Calculated properties

Sc3AsS2 (Immm); linear response in r2SCAN; electron-phonon coupling λ: 0.42
TaNbB3 (Cmcm); linear response in r2SCAN; electron-phonon coupling λ: 0.44